Q: What does vdW-DF-C09 give for Ru2Ir2CuAl3 (I-4m2) (remark: doubtful: it includes the strain energy of another functional's geometry)?
A: The energy of formation is -0.5 eV per atom.